First-principles data

Formula	Space group	Functional	Remark	Mixing energy relative to CoSi and CoGe in the P213 structure [meV atom⁻¹]
Co4Si3Ge	R3	r2SCAN0	doubtful: it includes the strain energy of another functional's geometry	20.14